{"compound": "Sr2FeAlO6", "space_group": "P4/mmm", "method": "HSE06", "maximum local spin moment [Bohr magnetons]": 3.208}
{"compound": "WRuO4", "space_group": "Cmmm", "system": "(100) surface, 6.8 Å film", "method": "PBEsol", "γ_surf [J/m^2]": 1.29}
{"compound": "MgY4Zn2Al", "space_group": "R-3m", "system": "(10-10) surface, 7.3 Å film", "method": "r2SCAN+D3(BJ)-ATM", "near-Fermi-level density of states (DOS, window half-width ≈ 0.2 eV) [states/eV per atom]": 0.991}
{"compound": "HfTaSe2Te2", "space_group": "P2/m", "system": "Lu substituting for Hf, 1 in 4", "method": "BEEF-vdW", "remark": "doubtful: it includes the strain energy of another functional's geometry", "energy of substitution [eV]": -0.65}
{"compound": "Cd4S3Te", "space_group": "Pm", "method": "r²SCAN", "lattice parameter along the a axis [angstrom]": 6.971, "unit-cell edge length b [angstrom]": 4.280, "c-axis lattice parameter [angstrom]": 7.408}
{"compound": "NaLiPo", "space_group": "P4/nmm", "method": "HSE06", "theoretical largest eigenvalue gap in the neighborhood of the Fermi level [eV]": 1.915, "theoretical energy gap between occupied and unoccupied states [eV]": 1.915}
{"compound": "Y5Ir3", "space_group": "Cc", "system": "Lu substituting for Y (5-fold site), 1 in 20", "method": "SOGGA11", "remark": "doubtful: it includes the strain energy of another functional's geometry", "energy of substitution [eV]": -0.06}
{"compound": "γ′-Pt3Al", "system": "substitutional Pd impurity at the Pt site, 1 in 24", "method": "r2SCAN+SOC", "energy of substitution [eV]": 0.10}
{"compound": "BaAg2HfSe4", "space_group": "I222", "system": "(100) surface, 10.0 Å film", "method": "PBEsol", "conduction band minimum below the vacuum level [eV]": 4.91}
{"compound": "K2OsBr6", "space_group": "Fm-3m", "system": "substitutional S impurity at the Br site, 16.7% S", "method": "PBEsol", "near-Fermi-level density of states (DOS, window half-width ≈ 0.4 eV) [states/eV per atom]": 0.532}
{"compound": "BeLa3CrS7", "space_group": "P6_3", "system": "neutral S vacancy (site 1 of 3), 24-atom cell", "method": "PBEsol", "remark": "not the ground state; doubtful: the moment doesn't fit the electron count, so bands are partly filled on this k-mesh", "total spin moment per cell [Bohr magnetons]": 7.5, "maximum local spin moment [Bohr magnetons]": 3.112}
{"compound": "Fe5CoNi4", "space_group": "P4/mmm", "method": "MEAM (force field)", "V/N [A^3/atom]": 11.5}
{"compound": "Ag3Br2Cl2", "space_group": "P-1", "system": "substitutional I impurity at the Br site, 1 in 10", "method": "WC", "remark": "doubtful: it includes the strain energy of another functional's geometry", "energy of substitution [eV]": 0.16}
{"compound": "Nb3Mo5", "space_group": "Im-3m", "system": "Zr substituting for Nb, 1 in 12", "method": "MACE-MPA-0 (machine-learned potential)", "energy of substitution [eV]": 0.44}
{"compound": "CuCoCr4S8", "space_group": "F-43m", "method": "rMS-RPBEl", "near-Fermi-level density of states (DOS, window half-width ≈ 0.4 eV) [states/eV per atom]": 0.288, "spin polarisation in the vicinity of the Fermi level [%]": 77.25, "maximum local spin moment [Bohr magnetons]": 2.991}
{"compound": "Mg2Pd5Au5", "space_group": "C2/m", "system": "neutral Au vacancy (next to 3 Au, 2 Mg and 7 Pd), 36-atom cell", "method": "HSE06", "near-Fermi-level density of states (DOS, window half-width ≈ 0.4 eV) [states/eV per atom]": 0.260}
{"compound": "ScHf6N8", "space_group": "Fm-3m", "method": "HISS", "remark": "doubtful", "near-Fermi-level density of states (DOS, window half-width ≈ 0.4 eV) [states/eV per atom]": 0.140}
{"compound": "Ti3Mo2Zn", "space_group": "P4/mmm", "system": "(101) surface, 12.0 Å film", "method": "AM05", "remark": "doubtful: it includes the strain energy of another functional's geometry", "γ_surf [J/m^2]": 2.58}
{"compound": "In3Ga3As2Sb4", "space_group": "P3m1", "system": "Pb substituting for In (site 1 of 3), 1 in 9", "method": "HSE06", "theoretical energy gap between occupied and unoccupied states [eV]": 0.000}
{"compound": "Ga5Al2PAs6", "space_group": "I-4m2", "system": "neutral P self-interstitial, 28-atom cell", "method": "r²SCAN", "remark": "doubtful: the moment doesn't fit the electron count, so bands are partly filled on this k-mesh", "total spin moment per cell [Bohr magnetons]": 0.622, "maximum local spin moment [Bohr magnetons]": 0.109}
{"compound": "Hf2Ru", "space_group": "P4/mmm", "system": "(110) surface, 9.1 Å film", "method": "HISS", "remark": "doubtful: it includes the strain energy of another functional's geometry", "γ_surf [J/m^2]": 2.20}
{"compound": "Ba2Ta5O9", "space_group": "P4/mmm", "system": "neutral O vacancy (site 1 of 4), 32-atom cell, from the pure elements", "method": "MACE-MPA-0 (machine-learned potential)", "ΔEf [eV]": 6.62}
{"compound": "WO2", "space_group": "Fm-3m", "system": "(110) surface, 13.8 Å film", "method": "optB86b-vdW", "near-Fermi-level density of states (DOS, window half-width ≈ 0.2 eV) [states/eV per atom]": 0.690}
{"compound": "Hf15B3CN11", "space_group": "Cm", "method": "HSE06", "near-Fermi-level density of states (DOS, window half-width ≈ 0.4 eV) [states/eV per atom]": 0.192}
{"compound": "Ag2ZnGeTe4", "space_group": "I-4", "system": "substitutional Bi impurity at the Te site, 1 in 16", "method": "r²SCAN", "energy of substitution [eV]": 1.36}
{"compound": "ScZnGe", "space_group": "P6_3/mmc", "system": "substitutional Sb impurity at the Ge site, 1 in 12", "method": "r²SCAN", "lattice parameter along the a axis [angstrom]": 4.117, "c-axis lattice parameter [angstrom]": 14.69, "mean dopant–neighbour distance over the 3 closest atoms [angstrom]": 2.603, "volume change per atom [%]": 1.596}
{"compound": "La2In2Zn2TeSe5", "space_group": "Pm", "method": "PBEsol", "formation enthalpy [eV per atom]": -0.99}
{"compound": "Mg2ScSn3", "system": "(100)-oriented film, about 9 Å thick ({110} on the underlying tetragonal axes), with Cd for the outermost Mg", "method": "LDA", "remark": "doubtful", "near-Fermi-level density of states (DOS, window half-width ≈ 0.2 eV) [states/eV per atom]": 0.610}
{"compound": "Ag2ZnSiTe4", "space_group": "I-42m", "system": "substitutional Al impurity at the Si site, 1 in 5", "method": "MACE-MPA-0 (machine-learned potential)", "energy of substitution [eV]": -1.12}
{"compound": "Ag2ZnSiO4", "space_group": "Pc", "system": "substitutional Se impurity at the Zn site, 1 in 4", "method": "PET-OMat-S+D3(BJ) (machine-learned potential)", "energy of substitution [eV]": 3.48}
{"compound": "In2Te", "space_group": "C2/m", "system": "(001) surface, 12.6 Å film", "method": "PBEsol", "near-Fermi-level density of states (DOS, window half-width ≈ 0.2 eV) [states/eV per atom]": 0.250}
{"compound": "InSbO3", "space_group": "R3m", "method": "PBEsol", "lattice parameter along the a axis [angstrom]": 5.942, "c-axis lattice parameter [angstrom]": 7.700, "theoretical density [g/cm3]": 6.020, "average nearest-neighbor distance [angstrom]": 2.026, "minimum distance between any two atoms [angstrom]": 2.009}